Task: estimate the HSE06 result for a Si dangling bond (backed by three Si, a centre of the Pb family) near the interface of SiO2 on a Si(001) substrate (1.0 Å deep in Si, measured from interface 1) (remark: one site in one model; this method failed its lab check).
Answer: (0/-1) charge transition level above the Si VBM 0.77 eV, (0/-1) charge transition level below the CBM of Si 0.35 eV, ε(0/-1) − E_VBM, a-SiO2 4.37 eV and separation between the amorphous SiO2 conduction-band edge and the 0/-1 trap level, EC − Et 3.10 eV

Task: estimate the transition-state theory on optB88-vdW//r2SCAN+rVV10 result for bis(ethylcyclopentadienyl)ruthenium adsorbed on bare amorphous Al2O3 substrate (10 Pa gas pressure, 1.11 nm² cell) (remark: not checked against measurements; includes a rearrangement of the surface; one patch of a glass that a learned potential made).
Answer: log10 of the fractional coverage of physisorbed or chemisorbed intact molecules in equilibrium with the gas at 250 °C, not counting reactions 0.0